{"formula": "tetragonal YZr₂NbO₈", "sg": "I4̄, No. 82", "xc": "GW (G0W0 from r²SCAN)", "theoretical smallest valence-to-conduction band gap at the same k-point [eV]": 5.455}
{"formula": "Na2ThSb2", "sg": "P-3m1", "xc": "DFT-r2SCAN", "a [Å]": 4.777, "c lattice constant [Å]": 8.032, "mass density [g cm⁻³]": 5.456, "nearest-neighbor distance averaged over all atoms [Å]": 3.106}
{"formula": "tetragonal Nb₃In", "sg": "P4/mmm, No. 123", "xc": "PET-OMat-S (machine-learned potential)", "enthalpy of formation [eV/atom]": -0.02}
{"formula": "tetragonal ordered GeAs₀.₅P₀.₅", "sg": "I4₁md, No. 109", "xc": "DFT-HSE06", "density of states N(E) averaged over approximately EF ± 0.4 eV [states/eV per atom]": 0.225, "ω_max(Γ) of the simulation cell [cm^-1]": 325.8, "formation energy referenced to the I4mm phases of GeP and GeAs [meV atom⁻¹]": 14.37}
{"formula": "monoclinic Mn₂SnSe₄", "sg": "P2/m, No. 10", "xc": "DFT-HSE06", "enthalpy of formation [eV/atom]": -0.75}
{"formula": "TlSnI3", "sg": "R-3", "xc": "DFT (LDA)", "average volume per atom [A^3/atom]": 41.8}
{"formula": "InGaTe2", "sg": "I4/mcm", "xc": "DFT-PBEsol", "mass density [g cm⁻³]": 6.426, "nearest-neighbor distance averaged over all atoms [Å]": 2.830, "a [Å]": 8.241, "c lattice constant [Å]": 6.692, "average nearest-neighbor distance at the 2-coordinate Te site [Å]": 2.658}
{"formula": "MgAgS2O6", "sg": "C2/m", "xc": "DFT-PBEsol", "enthalpy of formation [eV/atom]": -1.40}